Within ωB97M-V/SMD//B3LYP-D4 with no outer waters, the aqueous [Ga(C2HO4)(H2O)5]²⁺ ion (octahedral, singlet, ligand bound by 1 carboxyl O, protonated at carboxyl O; ligand, in any protonation state: oxalate) is found to have a Wiberg bond order between gallium and the coordinated carboxyl oxygen of 0.46, a minimum Ga–water Wiberg bond order of 0.39 and a largest Ga–O(water) Wiberg bond index of 0.42.

the aqueous [Ga(C2F3O2)(H2O)5]²⁺ ion (octahedral, singlet, ligand bound by 1 carboxyl O; ligand, in any protonation state: trifluoroacetate) was studied in ωB97M-V/SMD//B3LYP-D4 with no outer waters, where its Wiberg bond order between gallium and the coordinated carboxyl oxygen equals 0.46, its minimum Ga–water Wiberg bond order equals 0.39 and its largest Ga–O(water) Wiberg bond index equals 0.41.

Within ωB97M-V/SMD//B3LYP-D4 with no outer waters, the [Ga(C2H4NO2)(OH)(H2O)3]⁺ cation in water (octahedral, singlet, ligand bound by 1 amine N and 1 carboxyl O; ligand, in any protonation state: glycinate) is found to have a Wiberg bond order between gallium and the coordinated carboxyl oxygen of 0.45, a Ga–N(amine) Wiberg bond index of 0.41, a Ga–OH Wiberg bond index of 0.67, a minimum Ga–water Wiberg bond order of 0.32 and a largest Ga–O(water) Wiberg bond index of 0.34.